{"compound": "PtNi4Hf", "space_group": "F-43m", "method": "r²SCAN", "lowest zone-center optical phonon frequency (negative if imaginary) [cm^-1]": 124.5}
{"compound": "NbTlNa2O4", "space_group": "I-42m", "system": "-3% biaxial strain in the (001) plane, other dimensions held", "method": "GAM", "lowest zone-center optical phonon frequency (negative if imaginary) [cm^-1]": 61.80, "relative permittivity ε_r (electronic contribution, averaged over directions)": 3.655, "static refractive index n(0) averaged over directions": 1.912, "double refraction (n_e − n_o)": -0.091}